{"compound": "LiAgCO3", "space_group": "P21", "method": "GGA-PBE", "remark": "doubtful", "hole effective mass (harmonic mean over directions) [m₀]": 2.050}